First-principles data

bare Cu(111) slab, Sb atom (bonded to 3 N, and to 2 Cu of the surface) of intact adsorbed Sb(NMe2)3, 1.14 nm⁻² coverage
functional: r2SCAN ΔSCF on r2SCAN+rVV10 geometries
remark: its lab check passed, but had no case like this; its calibration, in a metal, may not carry over
core-level Sb 3d5/2 binding energy (from the Fermi level, calibrated to one measured line): 527.91 eV

α-cristobalite SiO2(101) with 4.9 single silanols per nm², Sb atom (in I2Sb; bonded to 2 I, and to O of the surface) of the adsorbed product of the step O-H* + SbI3 → O-SbI2* + HI, coverage 0.61 per nm²
functional: PBEsol ΔSCF on r2SCAN+rVV10 geometries
remark: its lab check passed, but had no case like this; its calibration, in a metal, may not carry over; the product may have lower forms; less sure, as electrons probably drifted into a level that the hole pulls down
core-level Sb 3d5/2 binding energy (from the vacuum level of the adsorbate-free surface, calibrated to one measured line): 536.14 eV